First-principles data

CCSD(T)//ωB97X-D3(BJ) gives the gas-phase dissociative ionization e⁻ + MoSCl4 → MoSCl3 + Cl⁺ + 2 e⁻ (remark: not checked against measurements; some of this molecule's thresholds have a large triples correction) a reaction threshold energy from thermochemistry at 0 K of 15.06 eV.
rev-vdW-DF2 predicts that Cu(CH3N(CH3)CH2C(CH3)O)(dmap) adsorbed on Cu(111) (dmap: 1-dimethylamino-2-propoxide) has an adsorbate net charge from Bader charge analysis of -0.22 e, an adsorption-induced work function shift Δφ for a surface area of 1.41 nm² per adsorbate of -1.61 eV and a highest harmonic wavenumber of the adsorbate of 3077 1/cm.
HSE06 on r2SCAN+rVV10 geometries gives Pca2₁ HfO₂ with 3.12% Sr on cation sites, compensated by vacancies on 1.56% of O sites (ε = +1% (biaxial), (111) film, Hf₃₁SrO₆₃ SQS supercell, uniform P reversal, oxygen moving across the cation planes via a Pbcm structure) a calculated band-gap energy (at the transition state) of 5.05 eV.
ωB97M-V//ωB97X-D3(BJ) predicts that Br atom loss from gaseous SiF₂ClBr to form SiF₂Cl (remark: not checked against measurements) has a bond dissociation energy D_0 of 4.14 eV.
HSE06-D3(BJ) on r2SCAN+rVV10 geometries gives a stack of two identically oriented MoSe₂ monolayers with an interlayer registry halfway between AbA BcB and AbA CaC (at 1 GPa vertical pressure, sites listed from the bottom up, capitals for anions) (remark: not checked against measurements; sensitive to the layer spacing, which this method didn't relax) an enthalpy relative to AbA BcB stacking of 36.95 meV per unit cell.
DD-PBE0 predicts that a substitutional fluorine impurity (F_O) in amorphous In-Ga-Zn-O of composition In:Ga:Zn = 2:3:1 (at an O site with original Ga–O bonds of 1.94 and 2.06 Å and In–O bonds of 2.23 and 2.37 Å) (remark: a learned potential made the glass; not checked against measurements; one site in one model) has an incorporation energy of ½F₂ into the O vacancy (initial charge 0, final charge +1, Fermi energy at the CBM, negative if exothermic) of -4.44 eV and an incorporation energy of ½F₂ into the O vacancy (initial charge +2, final charge +1, Fermi energy at the CBM, negative if exothermic) of -5.21 eV.
r2SCAN+rVV10 predicts that one H2 molecule in hydrogenated amorphous carbon (a-C:H) with 36% H (modelled as C96H54) (at one cell's lowest site, centred 2.67 Å from the nearest atom of the undisturbed glass, closest contact H to H 2.69 Å, at rest) (remark: the glass is a bond-switching model) has a molecular Bader charge of -0.01 e, a bond length r of the molecule of 0.749 Å, a maximum displacement d_max of any glass atom of 0.01 Å and a strain energy of the glass network of 0.00 eV.
ωB97M-V//ωB97X-D3(BJ) predicts that the gas-phase dissociation Pd(PF3)3⁺ → Pd(PF3)2⁺ + PF3 (remark: not checked against measurements) has a D(0 K) of 0.90 eV.
r2SCAN+rVV10//rev-vdW-DF2 predicts that transfer of CH₂CHCH from adsorbed Rh(CH₂CHCH) to the Rh(111) surface, leaving a Rh adatom (remark: the same calculation in rev-vdW-DF2 missed its lab check; the slab's lower magnetic state isn't used) has an activation energy from the adsorbed reactant of 0.61 eV.
transition-state theory on r2SCAN+rVV10 (no better than guessing on published processes) predicts that the initial uptake of (diisopropylamino)silane after the inhibitor butanethiol (100 Pa; a full layer wherever it stays) on Cu(111) (bare) versus SiOCH, represented by methylated amorphous SiO₂ with 2.8 Si–CH₃ and 1.4 OH per nm² (10 Pa precursor partial pressure) (remark: this method missed its lab check on sticking probabilities; first steps on ideal surfaces, not a film's selectivity; one patch of a glass that a learned potential made; the slab may have a lower form; this approach missed its lab check on selectivity; uptake on Cu(111) is rough) has a decadic logarithm of the uptake rate ratio r(Cu(111))/r(SiOCH) at 150 °C of -41.2 and a decadic logarithm of the uptake rate ratio r(Cu(111))/r(SiOCH) at 250 °C of -33.1.
r2SCAN+rVV10 gives C₂H₂ on NH-terminated TiN(111), with 1 ML NH in the next-layer N sites (non-dissociative adsorption, θ = 1.08 nm⁻²) (remark: an idealized termination) a surface deformation energy of 3.19 eV, an energy cost of distorting the adsorbate from its free geometry to its adsorbed geometry of 2.79 eV, an interaction energy of the deformed adsorbate and surface of -6.54 eV, a dispersion component of the adsorption energy from the nonlocal correlation functional of -0.24 eV, a ΔZPVE upon adsorption of 0.20 eV and a highest harmonic vibrational frequency of the adsorbate of 3150 1/cm.
rev-vdW-DF2 predicts that H-precovered Ru(0001) (7.9 H per nm²) with adsorbed RuO₄ (simulation cell of 1.02 nm² in the surface plane) (remark: this method missed its lab check on clean surfaces; an adsorbed state may be short-lived; it may split as it lands) has an adsorption energy, with more negative values meaning stronger binding of -4.29 eV.
r2SCAN+rVV10 predicts that polar o-Hf₀.₅Zr₀.₅O₂ co-doped on the cation sublattice with Ba (6.25%) and Ta (12.5%) (σ = 0, single SQS configuration, Hf₁₃Zr₁₃Ta₄Ba₂O₆₄) (remark: not checked against measurements) has a mean high-frequency relative permittivity of 4.99.
HISS gives an O vacancy in amorphous In-Ga-Zn oxide (In:Ga:Zn = 3:2:1) (174-atom sample no. 6) (remark: a learned potential made the glass; not checked against measurements; the highest saddle's energy is only estimated) a migration energy for long-range transport measured from the global-minimum site, charge state +2 of 1.58 eV.
LAK on r2SCAN geometries predicts that an O atom (bonded to 3 In; 2.69 Å from the defect) at an O vacancy holding one H (charge +1; as H on metal; the missing O was bonded to 4 In; nearest metals In at 2.0 Å, In at 2.5 Å, In at 2.6 Å, In at 3.0 Å and In at 3.7 Å) in In₂O₃ (amorphous) (remark: such values missed their lab check; a learned potential made the glass) has a ¹⁷O NMR quadrupolar coupling parameter C_Q of 6.05 MHz.
B2GP-PLYP-D3(BJ)//ωB97X-D3(BJ) predicts that the gas-phase dissociative electron attachment e⁻ + TiCl3(StBu) → TiCl3⁻ + StBu (remark: not checked against measurements) has a reaction threshold energy from thermochemistry at 0 K of 1.06 eV.
HSE06 ΔSCF on r2SCAN geometries gives an O atom (of a hydroxyl; neighbours Ga at 1.91 Å (which has 4 O), Ga at 2.02 Å (4 O); H at 0.975 Å; 0.97 Å from the defect) at an O vacancy holding two H (charge +2; as one H on metal and a hydroxyl; the missing O was bonded to 3 Ga; nearest metals Ga at 1.6 Å, Ga at 2.0 Å, Ga at 2.7 Å, Ga at 3.4 Å and Ga at 3.4 Å) in Ga-Zn-O in the amorphous phase (Ga:Zn at. ratio 2:1) (remark: a learned potential made the glass; includes a lasting rearrangement of the glass; without the cell's charged background, about 0.2 eV higher per unit of positive charge) a core-electron binding energy shift ΔCEBE of O 1s from the O mean in the defect-free film of 1.80 eV.
HSE06 gives the C–F complex (C_Si–Fᵢ) in c-Si (charge 0, spin 1/2, about Cs symmetry, nucleus: Si with 1 F at 1.75 Å and 3 Si at 2.33 Å, 3.54 Å from the atom with the most spin) (remark: this charge is never the stable one; probably depends on the cell's size; the isotropic part lacks core polarization) a Fermi-contact hyperfine coupling a for silicon-29 of -19.0 MHz and an anisotropic HF interaction constant b for ²⁹Si (defined by A∥ = a + 2b) of -1.14 MHz.
HSE06 on r2SCAN geometries predicts that an O atom (bonded to 3 In and 1 Ga; 3.35 Å from the defect) at an O vacancy (charge +2; the missing O was bonded to 3 In; nearest metals In at 2.3 Å, In at 2.6 Å, In at 2.7 Å, Ga at 2.8 Å and Ga at 3.1 Å) in InGaZnO₄ quenched into the amorphous state at 3 K ps⁻¹ (remark: such values missed their lab check; a learned potential made the glass) has a ¹⁷O NMR quadrupolar coupling parameter C_Q of 4.18 MHz.
transition-state theory on rev-vdW-DF2//r2SCAN+rVV10 predicts that the reaction HfCp(NMe2)3 → Hf(C5H5)(NMe2)2* + NMe2* (HfCp(NMe2)3 = (cyclopentadienyl)tris(dimethylamido)hafnium) at a full inhibitor layer of pyrrole (bound by pyrrole → C4H4N* + ½ H2; 4.7 per nm²) on clean (110) facet of W (1.48 nm² surface unit cell, gas-phase pressure of 10 Pa) (remark: not checked against measurements; a structure isn't fully relaxed; from a constrained structure, not a true saddle; with estimated vibrations) has a lg(k/s⁻¹) for the reaction starting from the adsorbed state, 250 °C of -42.8.
ωB97X-D3(BJ) predicts that the pre-reaction complex of the gas-phase ligand exchange SnCl₄ + SiH₃N(CH₃)₂ → Sn(N(CH₃)₂)Cl₃ + SiH₃Cl (singlet spin state) has a Sn-Cl bond length (bond that breaks during the reaction) of 2.33 Å, a Sn-Cl Mayer bond order (bond broken by the reaction) of 0.90, a Si-N bond length (bond that breaks during the reaction) of 1.81 Å, a Si-N Mayer bond order (bond broken by the reaction) of 0.81, a r_Sn–N (bond formed during the reaction) of 2.34 Å and a Mayer bond order of the Sn–N bond formed in the reaction of 0.44.
harmonic transition-state theory on rev-vdW-DF2 gives the reaction (Cp)* → CHCHCHCHCH* on Ni/Si-terminated NiSi(010) (axes b < a < c) (remark: this method missed its lab check on barriers; the surface itself rearranges; the barrier may be too low, as DFT didn't follow the whole path) a base-10 logarithm of the reverse reaction rate constant in s⁻¹ at 300 °C of 5.7.
scalar-relativistic r2SCAN predicts that an isolated system of one neutral argon atom and one neutral selenium atom (positive sign corresponds to δ+ on Se, lowest electronic state obtained) has a dipole moment at a separation of 0.2 Å of -0.76 D, a dipole moment at a separation of 0.25 Å of -0.88 D, a dipole moment at a separation of 0.3 Å of -2.85 D, a dipole moment at a separation of 0.35 Å of -3.80 D, a dipole moment at a separation of 0.4 Å of -4.21 D and a dipole moment at a separation of 0.45 Å of -3.20 D.
PBEsol on r2SCAN geometries gives the intrinsic stacking fault on (111) in a random zinc-blende GaAs0.25P0.75 alloy (without segregation) (remark: the same calculation in r2SCAN missed its lab check) a specific fault energy of 39.0 mJ/m².
r2SCAN-D4//ωB97X-D3(BJ) predicts that the gas-phase dissociation BaMe → Ba + CH3 (remark: not checked against measurements) has a bond dissociation energy D_0 of 2.04 eV.
B2GP-PLYP-D3(BJ)//ωB97X-D3(BJ) predicts that the gas-phase ion-pair formation e⁻ + CHF2CHF2 → CHF2⁺ + CHF2⁻ + e⁻ (parent molecule: 1,1,2,2-tetrafluoroethane) (remark: not checked against measurements) has a reaction threshold energy from thermochemistry at 0 K of 11.98 eV.
RPBE//rev-vdW-DF2 gives CH₃N(CH₃)CH₂CHN(CH₃)CH₃* → CH₃N(CH₃)CH₂CH* + N(CH₃)₂* on Si-terminated CoSi₂(111) an activation energy from the adsorbed reactant of 0.51 eV.
rev-vdW-DF2 predicts that SiH2(CH3)2 adsorbed on Mo(110) (remark: some starts fell apart, so it may be short-lived) has a closest Si(ads)–Mo(surf) contact of 2.59 Å, a closest H(ads)–Mo(surf) contact of 1.81 Å, a d_max(C-Si) within the adsorbate of 1.92 Å and an adsorbate Si–H bond length of 1.75 Å.
HSE06 ΔSCF on r2SCAN+rVV10 geometries gives an F atom (bonded to 3 Al of the surface) of reacted HF (split into F (on Al) and H (on O)) on amorphous Al₂O₃ with a surface fluorine density of 7.2 nm⁻² (at a coverage of 0.90/nm²) (remark: its lab check passed, but had no case like this; one small patch, and a learned potential made the glass; the surface is metastable, as it has a lower form; other products may be lower) a F 1s core-level binding energy (CLBE, from the surface's pre-adsorption vacuum level, aligned to one measured peak) of 693.20 eV.
CCSD(T)//ωB97X-D3(BJ) gives the gas-phase dissociative electron attachment e⁻ + PH2(NHtBu) → PH2 + NHtBu⁻ (remark: not checked against measurements) a reaction threshold energy from thermochemistry at 0 K of 2.23 eV.
ωB97M-V/C-PCM//B3LYP-D4 predicts that water attack on SiH₃-Br with Si–Br bond rupture in aqueous media (associative reaction in pure water with 3 more waters included explicitly) (remark: this method missed its lab check) has a G(reactant complex) − G(separated reactants) at 25 °C of 24.7 kJ mol⁻¹, a Gibbs energy of the addition intermediate at 25 °C measured from the isolated reactants of -0.9 kJ mol⁻¹, a G(TS2) − G(separated reactants) for Si–Br bond breaking with H transfer at 25 °C of 2.4 kJ mol⁻¹ and a Gibbs free energy of the product complex relative to the separated reactants at 25 °C of -24.3 kJ mol⁻¹.
r2SCAN+rVV10 gives a proton bound to O at the head-to-tail 90° domain wall on (101) in tetragonal PbTiO3 (charge +1, defect at (0.5, 0.5, 0) of the non-polar parent's cell, one defect per 89 Å² of wall) (remark: not checked against measurements; the periodic cell distorts the wall's potential step; uncorrected for its images' field, which can attract the wall; a lower bound) a largest overall uphill energy for the domain wall to get past the defect, easier of the two directions of 0.175 eV and a highest overall energy barrier for domain-wall motion past the defect in the harder direction of 0.204 eV.